{"compound": "PdCu2Al", "space_group": "F-43m", "system": "(110) surface, 6.3 Å film", "method": "TM", "remark": "doubtful", "mean density of states in a window of roughly ±0.2 eV centred on EF [states/eV per atom]": 0.450}
{"compound": "Rh₂CoCu₂Al₅", "space_group": "#38", "method": "HSE06", "mean density of states in a window of roughly ±0.2 eV centred on EF [states/eV per atom]": 0.248, "electron spin polarization in an energy window around EF [%]": 7.37, "largest local spin magnetic moment μ_spin [μ_B]": 1.501}
{"compound": "YZrGe", "space_group": "I4/mmm", "system": "(100) surface, 8.2 Å film", "method": "vdW-DF3-opt1", "mean density of states in a window of roughly ±0.2 eV centred on EF [states/eV per atom]": 1.316}
{"compound": "SrTiNiAs2", "space_group": "I-4m2", "system": "(100) surface, 5.9 Å film", "method": "r2SCAN", "mean density of states in a window of roughly ±0.2 eV centred on EF [states/eV per atom]": 0.320, "largest local spin magnetic moment μ_spin [μ_B]": 0.603}